formula, symmetry, method, remark, ΔE_mix vs. P-3m1 PbI2 and P-3m1 SnI2 [meV/atom]
Sn3PbI8, "P-3m1, #164", PBEsol+D3(BJ), doubtful: it includes the strain energy of another functional's geometry, 0.295